DFT results

[r2SCAN meta-GGA] B1 Cu1 Hg2 Se4 [I4̄]: formation energy = -0.2 eV/atom
[HSE06 hybrid DFT] chalcopyrite silver thiogallate (remark: doubtful: two programs disagree under PBEsol): c-axis length = 10.45 Å, mean Ga–neighbor distance (4 nearest neighbors) = 2.289 Å; vs experiment: a = 5.763, c = 10.313 Å (single crystal, 298 K, X-ray diffraction)
[DFT (PBEsol)] N2 Sc1 Zr1 [P4/mmm]: D(E) averaged from about 0.4 eV below to about 0.4 eV above E_F = 0.223 states/eV per atom
[HSE06 hybrid DFT] BaSrMg4Cu2In2 [P4mm], 1 + 1 superlattice (remark: doubtful: it includes the strain energy of another functional's geometry): formation energy = -0.2 eV/atom